Calculated properties

Calculations on a germanium adatom on rhodium (100) with r2SCAN+rVV10 (remark: the program warned about an electronic state) yield a nearest-neighbor Rh distance at the saddle point of the minimum-barrier hop of 2.34 Å, an adatom height at the transition state of the easiest hop, relative to the clean surface's outermost atom of 1.93 Å, a Bader charge in the transition state (TS) of the easiest hop of 0.41 e and a magnitude of the adatom's Hirshfeld spin moment at the transition state of the lowest-barrier hop of 0.00 Bohr magnetons.

Calculations on SiHCl3 adsorbed on Ru/Si-terminated CsCl-type RuSi(110) precovered with 3.1 PF3 per nm² (simulation cell of 0.97 nm² in the surface plane) with rev-vdW-DF2 (remark: this method missed its lab check on clean surfaces) yield an adsorption energy, with more negative values meaning stronger binding of -0.44 eV.